Computed values

ZrAl (space group Cmcm, #63), single additional Zr atom, kick-out configuration on an Al site / RPBE + dilute-defect thermodynamics (remark: not checked against measurements; may depend on the cell's size) / low-temperature effective formation energy at exact stoichiometry 3.36 eV